First-principles data

cubic Nb₆VSn in #200
functional: r2SCAN+SOC
m_orb(Nb) for M ∥ a: -0.002 Bohr magnetons
m_orb(V) for M ∥ a: -0.037 Bohr magnetons

tetragonal La₅Ga₂Bi in #140
functional: DFT (r2SCAN)
PDOS(EF) of lanthanum 5d orbitals per eV per atom of La: 0.84
PDOS(EF) of lanthanum 4f orbitals per eV per atom of La: 0.083
PDOS(EF) of gallium 4s orbitals per eV per atom of Ga: 0.015
PDOS(EF) of gallium 4p orbitals per eV per atom of Ga: 0.28
PDOS(EF) of bismuth 6s orbitals per eV per atom of Bi: 0.009
PDOS(EF) of bismuth 6p orbitals per eV per atom of Bi: 0.11

α-NaMnO₂
functional: r2SCAN+U
∂Eg/∂p: -23.2 meV/GPa
computed volume deformation potential of the band gap aV: 2.23 eV
computed volume deformation potential of the minimum direct band gap: 2.12 eV
logarithmic derivative of the magnetic moment with respect to volume: 0.14
modulus of hydrostatic compression: 96.0 GPa

tetragonal BaMg₂AuGa in #107
functional: DFT (r2SCAN)
electron occupation of the 5p subshell per barium atom: 6.0
Ba 5p-band center vs. EF (occupied states): -13.71 eV
electron occupation of the 5d subshell per gold atom: 9.8
Au 5d-band center vs. EF (occupied states): -4.71 eV
electron occupation of the 4s subshell per gallium atom: 1.7
Ga 4s-band center vs. EF (occupied states): -5.90 eV

Ho5In3 in P63/mcm
functional: DFT (r2SCAN)
resistivity–mean free path product along the worst axis: 33.1 ×10⁻¹⁶ Ω m²

hexagonal SrAu₄Zn₆ in #187
functional: DFT (r2SCAN)
mean atoms-in-molecules (AIM) basin volume for Sr: 18.7 Å^3
mean atoms-in-molecules (AIM) basin volume for Au: 24.0 Å^3
mean atoms-in-molecules (AIM) basin volume for Zn: 14.1 Å^3

A15 V3Ir in Pm-3n
functional: DFT (r2SCAN)
interband ε2 at 3 eV: 19
interband ε2 at 5 eV: 10

tetragonal La₅Sc₄Ge₄ in #87
functional: DFT (r2SCAN)
plasma energy ħω_p: 1.71 eV
r.m.s. Fermi speed: 2.07 ×10⁵ m/s
interconnect figure of merit ρλ: 40.6 ×10⁻¹⁶ Ω m²
lowest plasma frequency ωp: 1.13 eV
largest principal plasma frequency: 2.49 eV
resistivity scaling figure of merit ρλ for the best axis: 21.7 ×10⁻¹⁶ Ω m²